{"formula": "orthorhombic Si2N2O", "sg": "Cmc21", "case": "Si-site Pt (Pt_Si), substituted fraction x = 1/16", "xc": "HSE06 hybrid DFT", "computed widest gap in the density of states around E_F [eV]": 2.567, "computed energy of the lowest unoccupied state relative to the highest occupied state [eV]": 2.021}
{"formula": "tetragonal AlAg8", "sg": "I4/mmm", "case": "(100) surface, film thickness 12.8 Å", "xc": "GGA-PBEsol", "work function [eV]": 4.3}
{"formula": "orthorhombic PdHf2Si2", "sg": "Immm", "case": "(100) surface, film thickness 7.6 Å", "xc": "GGA-PBEsol", "electronic density of states near the Fermi level (within about 0.2 eV) [states/eV per atom]": 0.789}
{"formula": "monoclinic TaLa2KO6", "sg": "C2/m", "case": "O-site Cl (Cl_O) (site 1 of 4), substituted fraction x = 1/24", "xc": "GGA-PBEsol", "substitution energy E_sub [eV]": 4.1}
{"formula": "Si3CGe2", "sg": "P3m1", "xc": "GGA-PBEsol", "electronic density of states near the Fermi level (within about 0.4 eV) [states/eV per atom]": 0.148}
{"formula": "orthorhombic HgCdSSe", "sg": "Pmn21", "case": "(100) surface, film thickness 6.3 Å", "xc": "DFT-LDA", "remark": "doubtful: it includes the strain energy of another functional's geometry", "E_surf [J m-2]": 0.4}
{"formula": "monoclinic Al2Ni3Co2", "sg": "C2/m", "case": "(100) surface, film thickness 7.5 Å", "xc": "HISS", "remark": "doubtful: the cells may be in different spin or electronic states, so their differences needn't come from the stated change", "largest local spin magnetic moment μ_spin [μB]": 2.214}
{"formula": "Au6Ag2Ge", "sg": "Cmmm", "case": "(110) surface, 13.8 Å film", "xc": "GGA-PBEsol", "E_surf [J m-2]": 1.0}
{"formula": "TiBaF6", "case": "(11-20)-oriented film, about 7 Å thick, with chlorine in place of the outermost fluorine", "xc": "GGA-PBEsol", "ionization potential (IP) [eV]": 8.0}
{"formula": "tetragonal Sn2GaIn9", "sg": "P4/mmm", "case": "neutral antisite In on the Sn sublattice (In_Sn), 24-atom supercell, elemental reference states", "xc": "r2SCAN+rVV10", "E_f [eV]": -0.2}
{"formula": "beta-MoGe2", "case": "Ge-site As (As_Ge), substituted fraction x = 1/18", "xc": "r2SCAN meta-GGA", "substitution energy E_sub [eV]": 0.2}
{"formula": "La7Ni16", "sg": "Fmm2", "case": "Pt substituting for Ni (6-fold site), 1 in 32", "xc": "r2SCAN meta-GGA", "substitution energy E_sub [eV]": -1.5}
{"formula": "orthorhombic Ag12Cu2Zn", "sg": "Immm", "xc": "r2SCAN meta-GGA", "formation enthalpy [eV/atom]": 0.0}
{"formula": "Mg2SeTe", "sg": "P4/mmm", "xc": "r2SCAN meta-GGA", "average volume per atom [Å3/atom]": 24}
{"formula": "tetragonal TiCuGe", "sg": "I4/mmm", "case": "(100) surface, film thickness 10.8 Å", "xc": "r2SCAN meta-GGA", "E_surf [J m-2]": 2.2}
{"formula": "orthorhombic SnTiS4", "sg": "P2221", "case": "neutral Ti-site vacancy (V_Ti), 24-atom supercell, elemental reference states", "xc": "PET-MAD-S 1.6+D3(BJ) (machine-learned potential)", "E_f [eV]": 6.1}